Simulation summary

Within HSE06 ΔSCF on r2SCAN geometries, a hydrogen interstitial defect (H_i) in α-quartz silicon(IV) oxide [P3_221, #154] (charge +1, atom: O with 1 H at 1.00 Å and 2 Si at 1.75 to 1.76 Å, 1.0 Å from the defect) (remark: such values missed their lab check) is found to have an O 1s core-level shift (CLS) referenced to the ideal bulk crystal of 3.85 eV.
A C atom (in C3H7O; bonded to 3 H and C; C-C 1.54 Å) of reacted iPrOH (split into C3H7O (on Al) and H (on N)) on AlN(10-10) (clean surface) (coverage 1.08 per nm²) was studied in PBEsol ΔSCF on r2SCAN+rVV10 geometries (remark: its lab check passed, but had no case like this; other products may be lower), where its C 1s XPS peak position on a binding-energy scale zeroed at the adsorbate-free surface's vacuum level and calibrated with one measured line equals 289.61 eV.
a 3-atom W cluster on θ-TaN(0001), with a full layer of NH in the places of the next N (lowest form found, unreacted with the surface) was studied in r2SCAN+rVV10 (remark: this method missed its lab check; rests on an intact structure that is metastable against reacting with the surface; the program warned about an electronic state; the slab's magnetism may be an artefact; an idealized termination), where its binding energy per atom relative to isolated adatoms (positive = bound) equals 0.66 eV, its energy required to detach a single atom from the cluster onto the bare surface as an isolated adatom equals 1.58 eV, its ΔE per atom relative to bulk metal equals 3.33 eV and its average binding energy per atom of the supported cluster, free-atom reference (positive = bound) equals 5.02 eV.
Within ωB97X-D3(BJ), gaseous Zn(MeCp)2⁺ (doublet, cation of: bis(methylcyclopentadienyl)zinc) is found to have a zero-point energy of 6.059 eV.
Within r2SCAN with semicore states, an O atom (bonded to 3 Ga at 1.84 to 1.87 Å) in amorphous Ga2O3 (defect-free, quenched sample 3) (remark: such values missed their lab check; a learned potential made the glass) is found to have a ¹⁷O quadrupolar coupling constant C_Q of 5.83 MHz.
Within RPBE//rev-vdW-DF2, the surface reaction CH3C(CH)O_ads → CH3C(C)O_ads + H_ads on single-crystal Ru(10-15) (remark: not checked against measurements) is found to have a surface reaction energy ΔE, each adsorbate in its own cell of -0.73 eV.
SiI3N(C(CH3)(NCH(CH3)2))(CH(CH3)2) on the Co/Si-terminated CoSi(100) surface was studied in detailed balance with unit sticking on r2SCAN+rVV10//rev-vdW-DF2 (remark: the same calculation in rev-vdW-DF2 missed its lab check on binding energies; an adsorbate has partly split; a lower, chelated state may have been missed; the slab's lower magnetic state isn't used), where its log10 of the rate constant for desorption in s⁻¹ at 200 °C equals -10.0, its log10 of the rate constant for desorption in s⁻¹ at 300 °C equals -5.0 and its log10 of the rate constant for desorption in s⁻¹ at 400 °C equals -1.5.
Within ωB97X-D3(BJ), gaseous SiH3CH2SiH2Me⁺ (doublet, cation of: 1,3-disilabutane) is found to have a zero-point energy of 2.846 eV.
Within a mean-field microkinetic model on RPBE//rev-vdW-DF2 (worse than guessing on published processes), a two-step thermal ALD recipe for Rh on Rh(111) (Rh(EtCp)(chd) → NH3) (doses: 10 Pa for 2 s then 100 Pa for 10 s, with 5 s purges, chd: 1,3-cyclohexadiene) (remark: this model missed its lab check; the model has no sink for the precursor's carbon, so any that stays limits growth; no growth of Rh; that may be false, as this functional puts deposition too far uphill) is found to have a net growth per cycle (GPC) of Rh at 100 °C of 0.00 atoms/nm², a net growth per cycle (GPC) of Rh at 200 °C of 0.00 atoms/nm², a net growth per cycle (GPC) of Rh at 300 °C of 0.00 atoms/nm² and a net growth per cycle (GPC) of Rh at 400 °C of 0.00 atoms/nm².
monoclinic Ge2N2Sr3 [P2_1/m, #11] (r2SCAN structure, axes b < a < c) was studied in DFT-r2SCAN, where its vF (Fermi-surface average) equals 5.47 ×10⁵ m/s.
An O atom (bonded to 2 In, 1 Ga and 1 Zn; 3.89 Å from the defect) at interstitial H (charge -1; as H on metal; nearest metals In at 1.8 Å, Zn at 2.0 Å, In at 2.8 Å, In at 2.9 Å and Ga at 2.9 Å) in amorphous phase of In-Ga-Zn-O with 2:1:1 cation stoichiometry was studied in DFT-r2SCAN (remark: not checked against measurements; a learned potential made the glass; usually not the lowest form at this charge; without the cell's charged background, about 0.2 eV higher per unit of positive charge; with the core hole its sign may differ), where its initial-state O 1s core-level shift (CLS) from the mean O binding energy in the defect-free film equals 0.66 eV and its initial-state contribution to the O 1s binding energy shift, referenced to the same atom with no defect present equals 0.12 eV.
Within LAK ΔSCF on r2SCAN geometries, a hydroxyl's O at interstitial H (charge -1; with two electrons trapped on metals) in amorphous InGaZnO4 (remark: a learned potential made the glass; without the cell's charged background, about 0.2 eV higher per unit of positive charge; some sites may ionize in a larger cell; some sites aren't minima in HSE06; most sites include a lasting rearrangement of the glass; most sites are probably less stable than at charge +1) is found to have a ΔEB(O 1s) averaged over the 3 sites with a first coordination shell of 1 Ga and 2 Zn, measured from the mean O value in the film without defects of 1.40 eV, a ΔEB(O 1s) averaged over the 5 sites with a first coordination shell of 2 In and 1 Zn, measured from the mean O value in the film without defects of 0.94 eV, a ΔEB(O 1s) averaged over the 11 sites with a first coordination shell of 1 In and 1 Ga, measured from the mean O value in the film without defects of 1.35 eV, an average O 1s binding energy shift of the 5 O atoms coordinated by 1 In, 1 Ga and 1 Zn, with respect to the O average in the defect-free film of 1.25 eV, a ΔEB(O 1s) averaged over the 3 sites with a first coordination shell of 1 In and 1 Zn, measured from the mean O value in the film without defects of 0.68 eV and a ΔEB(O 1s) averaged over the 14 sites with a first coordination shell of 1 In and 2 Zn, measured from the mean O value in the film without defects of 1.25 eV.